First-principles data

[LDA] ZnO in the wurtzite structure with 4.17% of its O atoms removed without charge compensation, fully relaxed Zn₄₈O₄₆ supercell, single-domain (remark: not checked against measurements; may be wrong, to judge by measurements): piezoelectric tensor component d33 = 11.0 pm/V, piezoelectric tensor component d31 = -5.2 pm/V, piezoelectric tensor component d15 = -11.7 pm/V, effective thin-film piezoelectric constant d33,f, clamped in plane, along c = 5.70 pm/V